Calculated properties

| Compound | Symmetry | Case | Theory | Calculated E_gap [eV] | observed |
|---|---|---|---|---|---|
| Sc2AlN3 | Immm | (001) surface, 4.6 Å film | GGA-PBEsol | 0.00 | - |
| CaPbTi2O6 | Pmm2 | - | PBE0 | 4.73 | - |
| Sc4InN5 | I4/m | - | rev-vdW-DF2 | 0.97 | - |
| ZnSe | - | (110) film, about 12 Å thick | GGA-PBE | 1.65 | - |
| Mo2SeTe3 | Pmm2 | - | GGA-PBE | 0.65 | - |
| LaNiSi (1 1 0) surface | I4_1md | slab thickness = 7.3 Å | r²SCAN | 0.00 | bulk LaNiSi (I41md): band gap 0 eV (a metal, no gap) |
| BiSb5Te9 | Cm | - | HSEsol | 0.38 | - |
| ordered Ga0.5Al0.5N | R3m | - | r²SCAN+rVV10 | 3.17 | - |